Calculated properties

We ran r²SCAN+rVV10 on CaVP2Se6 [R3, No. 146] (remark: the magnetic order is undecided) and found that its largest atomic moment is 2.41 μB, its magnetisation is 0.14 T and its lead of parallel spins over the best other order is 0.0 meV per magnetic atom.
We ran r2SCAN on titanium niobium boride (Ti5Nb2B12) [Immm, No. 71] and found that its formation energy is -1.05 eV/atom.